{"formula": "ScInO3", "sg": "C2/m", "xc": "TPSS", "computed band gap [eV]": 2.9}
{"formula": "Y₂PtZn", "sg": "P4/mmm", "case": "In atom occupying a Zn lattice site (InZn), 1/8 substitution", "xc": "PET-OMat-S (machine-learned potential)", "substitution energy [eV]": -0.2}
{"formula": "HfNI", "case": "neutral N vacancy in a sheet, under -2% of biaxial strain in its plane, 24-atom cell", "xc": "revPBE", "remark": "doubtful", "net spin moment of the cell [μB]": 0.005, "largest spin moment on one atom [μB]": 0.001}
{"formula": "Al₂AsP", "sg": "Cm", "xc": "DFT (PBEsol)", "shear modulus (Hill average) [GPa]": 42.49, "Young's modulus (Hill average) [GPa]": 108.1}
{"formula": "AuCuSn₈", "sg": "C222", "case": "(010) facet, 17.4 Å thick", "xc": "PW91", "remark": "doubtful: it includes the strain energy of another functional's geometry", "surface energy [J/m2]": 0.5}
{"formula": "chromium trioxide", "sg": "Ama2", "case": "Ta atom occupying a Cr lattice site (TaCr), x_Ta = 12.5%", "xc": "PBE+D3(BJ)", "remark": "doubtful", "computed widest gap near the Fermi level [eV]": 1.035, "observed": "undoped CrO3 (Ama2): optical gap = 2.0 eV (crystalline)"}
{"formula": "Fe₃Ga", "case": "(111) thin film, ~8 Å thick", "xc": "DFT (PBE)", "computed band gap [eV]": 0.0}
{"formula": "Cu₂Al₃", "sg": "P3̄m1", "case": "(0001) facet, 10.1 Å thick", "xc": "DFT (PBEsol)", "remark": "doubtful: it includes the strain energy of another functional's geometry", "surface energy [J/m2]": 1.4}
{"formula": "BiSb₃Se₆", "sg": "Cm", "case": "neutral Sb self-interstitial (Sbᵢ), 30-atom supercell", "xc": "PBE+D3(BJ)", "computed gap between filled and empty levels [eV]": 0.000}
{"formula": "scandium aluminate", "sg": "R3c", "case": "(112̄0) facet, 5.1 Å thick", "xc": "DFT (PBEsol)", "ionization energy [eV]": 6.5}
{"formula": "Bi₂Sb₂SeTe₅", "sg": "C2/m", "case": "freestanding sheet, 2L", "xc": "PBE+D3(BJ)", "mean distance to the nearest neighbour [Å]": 3.023, "height between the outermost atoms [Å]": 17.57, "mean spacing of the layers [Å]": 10.05}
{"formula": "TiMoN₂", "sg": "P3̄m1", "case": "(101̄0) facet, 9.7 Å thick", "xc": "rVV10", "remark": "doubtful: it includes the strain energy of another functional's geometry", "surface energy [J/m2]": 2.3}
{"formula": "CoNiCu2Al6", "sg": "P3m1", "case": "neutral Al vacancy (next to 6 Al, 4 Cu and 1 Ni), 30-atom cell, from the pure elements", "xc": "DFT (r2SCAN)", "defect formation energy [eV]": 2.5}
{"formula": "Cd₂SSe", "sg": "P3m1", "case": "neutral antisite Se on the S sublattice (SeS), 36-atom supercell", "xc": "DFT (PBEsol)", "mean outward shift of the defect site's first shell of neighbours [Å]": 0.086, "largest shift of a host atom [Å]": 0.100}
{"formula": "TaNbAl₆", "sg": "C2/m", "case": "Zn atom occupying an Al lattice site (ZnAl) (next to 8 Al, 2 Nb and 2 Ta), 1/18 substitution", "xc": "DFT (PBEsol)", "lattice constant a [Å]": 9.367, "lattice constant b [Å]": 3.826, "lattice constant c [Å]": 7.651, "mean distance from the doped site to its 12 nearest neighbours [Å]": 2.807, "change in volume per atom [%]": -0.130}
{"formula": "Ta₅NbHgSn", "sg": "Pmm2", "xc": "DFT (PBE)", "remark": "doubtful", "density of states within about 0.4 eV of the Fermi level [states/eV per atom]": 1.201}